Within GFN1-xTB (tight binding), Si4GeSn3 [R3m] (+1.6% biaxial strain in the (0001) plane, other dimensions held) is found to have an energy relative to the unstrained cell of 4.689 meV/atom and a mean in-plane stress, positive in tension of 1.658 GPa. NaCrVO4 [Pnma] was studied in PBE+U, where its lattice constant a equals 9.304 Å, its lattice constant b equals 3.015 Å and its lattice constant c equals 10.52 Å. Within PBE+D3, orthorhombic K5 Rb1 S6 [Amm2] (-3% biaxial strain in the (100) plane) is found to have a calculated smallest direct gap of 1.618 eV. trigonal Al3 As1 N2 [P3m1] was studied in PBEsol, where its density of states within about 0.2 eV of the Fermi level equals 0.205 states/eV per atom, its shear modulus (Hill average) equals 42.41 GPa, its Young's modulus (Hill average) equals 114.2 GPa, its elastic constant C11 equals 191.8 GPa, its elastic constant C12 equals 61.01 GPa and its elastic constant C13 equals 93.83 GPa. tetragonal Cu2 Pt1 [I4/mmm] was studied in PBE, where its volume equals 13.2 Å³ per atom. orthorhombic Mg1 O4 Sn3 [Pmm2] (at 4.5 GPa) was studied in PBE+D3(BJ), where its volume equals 15.5 Å³ per atom. Within PBE, monoclinic Al1 O3 Y1 [Cm] is found to have a formation energy of -3.07 eV per atom. Measurements on Al1 O3 Y1 (perovskite, Pnma) find a formation enthalpy of -1813.4 kJ/mol (298 K). Within PBE, monoclinic As2 Ni1 [C2/c] (+1% uniaxial strain along [001]) (remark: without LO-TO splitting) is found to have a highest zone-center phonon of 306 cm⁻¹. Within PBEsol, K4ScTaCl12 [R-3m] is found to have a volume of 27.6 Å³ per atom. monoclinic Al1 Ga2 In3 N6 [Cm] (+0.5% uniaxial strain along [001]) was studied in LDA, where its calculated smallest direct gap equals 0.533 eV. Within AM05, orthorhombic O8 Si3 Sn1 [Cmmm] (-2.4% uniaxial strain along [001], other dimensions held) is found to have a calculated band gap of 3.92 eV. Within PET-OMAD-S (machine-learned potential), MgHgS2 [R3m] is found to have a lowest optical phonon at the zone centre (negative if imaginary) of 42.55 cm⁻¹. Within PBEsol, trigonal C2 Na2 Pd1 [P-3m1] (at 10 GPa) is found to have a volume of 14.8 Å³ per atom. Within MACE-MPA-0 (machine-learned potential), monoclinic C1 Si1 [Cm] (+1.6% uniaxial strain along [010], other dimensions held) is found to have an energy relative to the unstrained cell of 2.124 meV/atom and a uniaxial stress, positive in tension of 3.831 GPa. Within WC, orthorhombic Al1 Co2 Cu2 [Imm2] is found to have a magnetic moment of 0.51 μB per atom. Ga4As [P-43m] (on the lattice of Ga4P) was studied in rev-vdW-DF2, where its mean distance to the nearest neighbour equals 2.462 Å and its mean distance from the As site to its 4 nearest neighbours equals 2.462 Å.